{"compound": "Al2O3(0001) (α phase, clean surface)", "system": "surface O atom (bonded to 2 Al, and to Mo of the adsorbate; 0.1 Å below the adsorbate-free surface's top heavy atom) beside the adsorbed product of the step MoCl5 → MoCl4* + Cl*, surface coverage 0.73 nm⁻²", "method": "r2SCAN+rVV10", "remark": "the product may have lower forms", "shortest O–Al bond length [Å]": 1.87, "d_max(O–Al) [Å]": 1.95, "substrate–adsorbate bond distance d(O–Mo) [Å]": 1.87}